RPBE on r2SCAN geometries run on Al3Ru2 (I4/mmm), vacancy-assisted La migration, Ru-site substitutional–vacancy pair, vacancy also on the Ru site (remark: the same calculation in r2SCAN missed its lab check) finished: activation energy of diffusion at a fixed vacancy concentration = 2.14 eV
RPBE on r2SCAN geometries run on Si2Ti (Fddd), vacancy-assisted Ir migration, from substitutional Ir on the Si sublattice plus an Si vacancy, the most stable pair having Ir on an Ti site, lattice parameters a < b < c (remark: the same calculation in r2SCAN missed its lab check) finished: activation energy of diffusion at a fixed vacancy concentration = 0.12 eV